At the SCAN0 level, Y4CaBaO8 (space group F-43m, No. 216) (remark: doubtful: it includes the strain energy of another functional's geometry) shows a mixing energy relative to BaY2O4 and CaY2O4 in the Fd-3m structure of 11.05 meV per atom.